CLYC (Cs<sub>2</sub>LiYCl<sub>6</sub>)
functional: r2SCAN+rVV10 shifted to the HSE06 gap
direct-transition absorption onset at α = 10 × 10⁴ cm⁻¹: 6.66 eV
direct contribution to the absorption coefficient at 589 nm: 0.00 per μm
ideal solar cell efficiency for a 0.5 μm thick absorber with direct absorption only: 0.0 %

Fr<sub>2</sub>AgCmCl<sub>6</sub> [#225]
functional: r2SCAN+rVV10 shifted to the HSE06 gap
direct-transition absorption onset at α = 10 × 10⁴ cm⁻¹: 6.01 eV
direct contribution to the absorption coefficient at 589 nm: 0.00 per μm
ideal solar cell efficiency for a 0.5 μm thick absorber with direct absorption only: 0.0 %

NaCaCrH<sub>6</sub> [#216]
functional: r2SCAN shifted to the HSE06 gap
direct-transition absorption onset at α = 10 × 10⁴ cm⁻¹: 5.21 eV
direct contribution to the absorption coefficient at 589 nm: 0.00 per μm
ideal solar cell efficiency for a 0.5 μm thick absorber with direct absorption only: 0.0 %

Cs2GeVF6 [Fm-3m]
functional: r2SCAN+U shifted to the HSE06 gap
direct-transition absorption onset at α = 10 × 10⁴ cm⁻¹: 6.33 eV
direct contribution to the absorption coefficient at 589 nm: 0.00 per μm
ideal solar cell efficiency for a 0.5 μm thick absorber with direct absorption only: 1.2 %